Simulation summary

DFT-PBEsol run on AlB3P2As2 in P3m1, #156, neutral arsenic vacancy defect (Vac_As) (3-fold site), supercell of 32 atoms finished: density of states N(E) averaged over approximately EF ± 0.4 eV = 0.157 states/eV per atom
r2SCAN+D3(BJ)-ATM run on TiCs2P2 in Ibam, #72, neutral interstitial hydrogen (H_i), 30-atom supercell, referenced to the pure elements finished: ΔEf = 0.45 eV
DFT (LDA) run on half-Heusler TiPtGe in F-43m finished: computed largest energy gap near the Fermi level = 0.846 eV, computed HOMO-LUMO gap = 0.846 eV
DFT-HSE06 run on Cd2Ba in Imma, #74, (110) facet, film thickness 11.0 Å finished: WF = 2.85 eV